{"compound": "Zn3STe2", "space_group": "C222", "method": "PBEsol", "hole mass (harmonic mean over directions) [m_e]": 0.331, "shear modulus (Hill average) [GPa]": 31.32, "Young's modulus (Hill average) [GPa]": 80.76, "Poisson's ratio (Hill average)": 0.289, "longitudinal speed of sound in a polycrystal [km/s]": 4.209}
{"compound": "MgZn5S3Te3", "space_group": "No. 156", "system": "+1.5% [11-20] uniaxial strain", "method": "GLLB-SC", "hole mass (harmonic mean over directions) [m_e]": 0.303}
{"compound": "hafnium zirconium platinum antimonide HfZr2Pt4Sb4", "space_group": "No. 121", "method": "r2SCAN", "remark": "doubtful", "hole mass (harmonic mean over directions) [m_e]": 0.494}
{"compound": "Cd4ZnS5", "space_group": "R3m", "system": "+2.4% biaxial strain in the (0001) plane", "method": "r2SCAN", "hole mass (harmonic mean over directions) [m_e]": 0.452, "energy relative to the unstrained cell [meV/atom]": 8.166, "mean in-plane stress, positive in tension [GPa]": 2.361}
{"compound": "IrTeF", "space_group": "No. 156", "method": "rev-vdW-DF2", "hole mass (harmonic mean over directions) [m_e]": 0.328, "shear modulus (Hill average) [GPa]": 26.81, "Young's modulus (Hill average) [GPa]": 70.01, "elastic constant C11 [GPa]": 153.0, "elastic constant C12 [GPa]": 61.70}
{"compound": "silver aluminum gallium selenide Ag4AlGa3Se8", "space_group": "No. 5", "method": "PBEsol", "hole mass (harmonic mean over directions) [m_e]": 0.151}
{"compound": "C24H12Cl6", "space_group": "No. 2", "method": "LDA", "remark": "doubtful", "hole mass (harmonic mean over directions) [m_e]": 3.542}
{"compound": "C20H10N2", "space_group": "No. 2", "system": "under 2 GPa pressure", "method": "r2SCAN+D3(BJ)", "remark": "doubtful", "hole mass (harmonic mean over directions) [m_e]": 2.414}
{"compound": "Na2ScBiSe2S2", "space_group": "No. 10", "system": "+1.5% (001) biaxial strain", "method": "v2-sregTM", "hole mass (harmonic mean over directions) [m_e]": 0.436, "median energy of the optical transitions [eV]": 4.316}
{"compound": "Li2O (lithia)", "space_group": "No. 62", "system": "+1.5% (100) biaxial strain", "method": "r2SCAN", "hole mass (harmonic mean over directions) [m_e]": 1.573}
{"compound": "BaTiO3 (barium titanium oxide)", "space_group": "No. 11", "method": "r2SCAN", "hole mass (harmonic mean over directions) [m_e]": 1.780}
{"compound": "magnesium cadmium zinc sulfide Mg4CdZnS6", "space_group": "No. 10", "system": "under 8 GPa pressure", "method": "PBEsol", "hole mass (harmonic mean over directions) [m_e]": 0.682}
{"compound": "HgB2GeO6", "space_group": "No. 148", "system": "-2.25% (11-20) biaxial strain", "method": "r2SCAN", "hole mass (harmonic mean over directions) [m_e]": 1.737, "energy relative to the unstrained cell [meV/atom]": 9.672, "mean in-plane stress, positive in tension [GPa]": -6.732}
{"compound": "CoAsO4", "space_group": "No. 12", "method": "mBEEF", "remark": "doubtful", "hole mass (harmonic mean over directions) [m_e]": 3.426}
{"compound": "magnesium cadmium iodide Mg2CdI6", "space_group": "No. 12", "system": "under 2 GPa pressure", "method": "rev-vdW-DF2", "remark": "doubtful", "hole mass (harmonic mean over directions) [m_e]": 0.850}
{"compound": "SnSi5C6", "space_group": "No. 146", "method": "GFN1-xTB (tight binding)", "hole mass (harmonic mean over directions) [m_e]": 1.051}
{"compound": "BaLaNO", "space_group": "No. 160", "system": "-1.6% (0001) biaxial strain", "method": "PBEsol", "hole mass (harmonic mean over directions) [m_e]": 1.038, "energy relative to the unstrained cell [meV/atom]": 6.047, "mean in-plane stress, positive in tension [GPa]": -3.052}
{"compound": "SrPbNb4O12", "space_group": "P2/m", "system": "on the lattice of BaSrNb4O12", "method": "r2SCAN", "hole mass (harmonic mean over directions) [m_e]": 1.866}
{"compound": "MgLa2GeO6", "space_group": "R-3", "system": "-1% biaxial strain in the (0001) plane", "method": "r2SCAN", "remark": "doubtful", "hole mass (harmonic mean over directions) [m_e]": 1.733}
{"compound": "Ca2SeF2", "space_group": "No. 164", "system": "fixed Ca2SF2 cell", "method": "LDA", "remark": "doubtful", "hole mass (harmonic mean over directions) [m_e]": 0.799}
{"compound": "C5H11NO2", "space_group": "No. 14", "system": "under 4 GPa pressure", "method": "r2SCAN+D3(BJ)-ATM", "remark": "doubtful", "hole mass (harmonic mean over directions) [m_e]": 3.313}
{"compound": "C6H2Br2N2O", "space_group": "No. 19", "system": "under 1 GPa pressure", "method": "r2SCAN+D3(BJ)-ATM", "hole mass (harmonic mean over directions) [m_e]": 5.261}
{"compound": "calcium scandium silver sulfide Ca2ScAgS4", "space_group": "No. 10", "system": "-1.2% [100] uniaxial strain", "method": "r2SCAN", "hole mass (harmonic mean over directions) [m_e]": 0.602, "energy relative to the unstrained cell [meV/atom]": 1.001, "uniaxial stress, positive in tension [GPa]": -1.198}
{"compound": "Al4CO4 (aluminium tetraoxycarbide)", "space_group": "No. 36", "system": "ε = +1.5% along [001], all other strain components zero", "method": "LDA", "remark": "doubtful", "hole mass (harmonic mean over directions) [m_e]": 5.565}
{"compound": "Sc2Se3 (scandium sesquiselenide)", "space_group": "No. 70", "system": "-1.5% [001] uniaxial strain", "method": "LDA", "hole mass (harmonic mean over directions) [m_e]": 0.288}
{"compound": "Sr2Ta2O7 (strontium pyrotantalate)", "space_group": "No. 36", "system": "biaxially strained by +3% in the (001) plane, cell otherwise fixed", "method": "PBEsol", "remark": "doubtful", "hole mass (harmonic mean over directions) [m_e]": 2.032}
{"compound": "C3H6N8", "space_group": "P-1", "system": "at 1.5 GPa", "method": "LDA", "remark": "doubtful", "hole mass (harmonic mean over directions) [m_e]": 2.992}
{"compound": "C6H13ClN2", "space_group": "Cmc21", "system": "at 3 GPa", "method": "rev-vdW-DF2", "remark": "doubtful", "hole mass (harmonic mean over directions) [m_e]": 5.205}
{"compound": "C6H3Cl2NO2", "space_group": "No. 11", "system": "under 2 GPa pressure", "method": "rVV10", "remark": "doubtful: two programs disagree under rVV10", "hole mass (harmonic mean over directions) [m_e]": 3.236}
{"compound": "Na2SrCdSb2", "space_group": "P-4m2", "method": "AK13", "remark": "doubtful", "hole mass (harmonic mean over directions) [m_e]": 0.580}
{"compound": "Ca6SO2Cl6", "space_group": "No. 162", "method": "rVV10", "hole mass (harmonic mean over directions) [m_e]": 1.200, "shear modulus (Hill average) [GPa]": 14.56, "Young's modulus (Hill average) [GPa]": 37.72, "elastic constant C11 [GPa]": 73.30, "elastic constant C12 [GPa]": 29.27}
{"compound": "LuScO3 (lutetium scandium oxide)", "space_group": "No. 160", "method": "PBEsol", "hole mass (harmonic mean over directions) [m_e]": 0.930, "shear modulus (Hill average) [GPa]": 62.57, "Young's modulus (Hill average) [GPa]": 166.9, "elastic constant C11 [GPa]": 263.8, "elastic constant C12 [GPa]": 149.1}